Computed values

When a sheet of WS2 is calculated with WC, the conduction band minimum below the vacuum level is 3.8 eV.
When a 2D sheet of titanium tin sulfide TiSn2S6 is calculated with HSE03, the conduction band minimum below the vacuum level is 5.6 eV.
We ran MS2 on a 2D sheet of gallium sulfide GaS and found that its conduction band minimum below the vacuum level is 3.8 eV.
When a 2D sheet of ordered PbS0.5Se0.5 is calculated with DFT-HSE06 (remark: doubtful), the conduction band minimum below the vacuum level is 2.7 eV.
We ran HSE06@PBE on a 2D sheet of Pt3TeSSe4 (-0.8% uniaxial strain along a shortest lattice vector) (remark: doubtful) and found that its conduction band minimum below the vacuum level is 4.4 eV.
We ran DFT-PBE on a 2D sheet of GeSb2Te4 (on the lattice of SnSb2Te4) and found that its conduction band minimum below the vacuum level is 4.4 eV.
We ran DFT-HSE06 on a 2D sheet of YSbTe2Se (remark: doubtful) and found that its conduction band minimum below the vacuum level is 4.8 eV.
When a 2D sheet of ordered InTe0.5Se0.5 (+0.75% biaxial strain in its plane) is calculated with HSEsol (remark: doubtful), the conduction band minimum below the vacuum level is 4.2 eV.